DFT results

According to r2SCAN, Hf dissolved in Al at 800 K has a volume change per solute atom of 7.57 Å^3.
At the r2SCAN level, Mo dissolved in Al at 600 K shows a volume change per solute atom of -2.62 Å^3.